Computed values

We ran ωB97M-V//ωB97X-D3(BJ) on gaseous FeI2(CO)4 (name: tetracarbonyldiiodoiron) and found that its ground-state spin multiplicity (2S + 1) is 1. When a Mg_{Si}-C_{O} pair in α-quartz silica (charge 0, spin 1, about C1 symmetry, nucleus: Si with 3 O at 1.62 Å and 1 C at 1.84 Å, 1.84 Å from the atom with the most spin) is calculated with r2SCAN on HSE06 geometries (remark: the ground state is unsure; the isotropic part lacks core polarization), the ²⁹Si isotropic hf coupling (Axx + Ayy + Azz)/3 is -12.0 MHz and the axial component b of the ²⁹Si hyperfine tensor (A∥ = a + 2b) is -3.38 MHz. When the second transition state in the aqueous cleavage of the Si-C bond of Si(CH2SiH3)F2-CH2SiH3 (a cluster model of SiC or SiCO) by HF2⁻ (3 further explicit waters, etchant at 1 mol/L, associative path; at this point: Si-C breaks and H transfer) is calculated with B3LYP-D4/C-PCM, the Si-C bond distance (bond to the leaving group) is 2.034 Å and the imaginary frequency magnitude is 846 cm^-1. When the gas-phase reaction SiEt → Si + Et is calculated with PBE0-D3(BJ), the initial-state Si-C bond length for the ligand that is lost is 1.890 Å, the total WMBO to the leaving ligand is 1.00, the inverse compliance constant of the breaking bond is 233 N/m, the QTAIM charge of the leaving ligand in the reactant is -0.72 e and the ΔE_elec for dissociation into unrelaxed fragments is 316 kJ/mol. When the reaction Ru(acac)(CO)2* → Ru(CO)2* + acac* on Ru/Si-terminated CsCl-type RuSi(110) (acac: acetylacetonate) is calculated with harmonic transition-state theory on optB88-vdW//rev-vdW-DF2 (remark: the same calculation in rev-vdW-DF2 missed its lab check on barriers; the saddle is mainly another motion than the bond's breaking), the log10 k_fwd (s⁻¹) at 200 °C is -1.7, the log10 k_fwd (s⁻¹) at 300 °C is 0.9, the log10 k_fwd (s⁻¹) at 400 °C is 2.7 and the log10 of the backward rate constant in site⁻¹ s⁻¹ at 300 °C and unit coverages is 3.8. We ran DFT-HSE06 on interstitial C in monoclinic ZrO2 in P21/c (charge +1, spin 1/2, about C1 symmetry, nucleus: O with 1 C at 1.40 Å and 3 Zr at 2.18 to 2.35 Å, 1.4 Å from the atom with the most spin) (remark: this charge is never the stable one) and found that its ¹⁷O A-tensor eigenvalue of smallest magnitude is 1.90 MHz, its ¹⁷O HFC principal value Aii (second largest in magnitude) is 3.73 MHz, its principal component of A(¹⁷O) with the largest absolute value is -41.1 MHz and its core-polarisation term of the isotropic ¹⁷O HFCC is 10.1 MHz. When the reaction Rh(CH2CHCH2)(CO)2* + O* → Rh(CO)2* + CH2CHCH2O* on Rh(111) is calculated with optB88-vdW//rev-vdW-DF2 (remark: this method puts whole depositions too far uphill), the energy change of the surface reaction, each species adsorbed on its own is 0.64 eV. We ran r2SCAN on r2SCAN+rVV10 geometries on a surface Al atom (bonded to 3 O, and to Cl of the adsorbate; 0.7 Å above the adsorbate-free surface's top heavy atom) beside intact adsorbed MoOCl4 on bare α-Al2O3(0001) (coverage 0.73 per nm²) (remark: partly dissociated, with a bond stretched by over 18%; a bond of the surface opens) and found that its ground-state Bader charge of Al is 2.47 e and its Bader atomic charge q(Al) in the core-hole final state, hole charge counted is 2.88 e. When an O atom (neighbours Ga at 1.86 Å (which has 4 O), Zn at 1.97 Å (4 O), Zn at 2.09 Å (5 O); H at 2.10 Å; 2.09 Å from the defect) at an O vacancy holding two H (charge +1; as two H on metals; the missing O was bonded to 2 Ga and 2 Zn; nearest metals Ga at 2.2 Å, Zn at 2.4 Å, Ga at 2.4 Å, Zn at 2.6 Å and Ga at 3.6 Å) in amorphous ternary oxide containing gallium and zinc in a mole ratio of 2 to 1 is calculated with DFT-r2SCAN (remark: a learned potential made the glass; this form is never the stable one in HSE06), the s-orbital spin population in the atom's PAW sphere is 0.006 electrons and the p-projected spin density integrated over the atomic PAW sphere is 0.149 electrons. We ran HSE06-D3(BJ) on r2SCAN+rVV10 geometries on a parallel bilayer of PtS2 on GaS midway between AbbA BcA and AbbA CaB stacking (stacking notation starts at the bottom, capitals mark anions, common in-plane lattice imposed on the layers) (remark: not checked against measurements; sensitive to the layer spacing, which this method didn't relax) and found that its relative energy (AbbA BcA stacking taken as zero) is 28.58 meV per unit cell. We ran DFT-PBEsol on a 5-atom Pt cluster on bare β-Si3N4(0001) (prior to any reaction with the substrate) (remark: the same calculation in r2SCAN+rVV10 missed its lab check; the surface is metastable, as it has a lower form) and found that its energy of the heaped or upright form less the flat-lying form is 0.87 eV. When the TS2 structure for aqueous-phase Si–Ge scission of SiH2(OH)-Ge(GeH3)3 (a molecular model of SiGe) by the HF2⁻ anion (3 further explicit waters, etchant at 1 mol/L, associative path; at this point: Si-Ge breaks) is calculated with B3LYP-D4/C-PCM (remark: the vibrations don't confirm a saddle), the Si-Ge bond distance (bond to the leaving group) is 3.068 Å and the imaginary frequency magnitude is 19 cm^-1.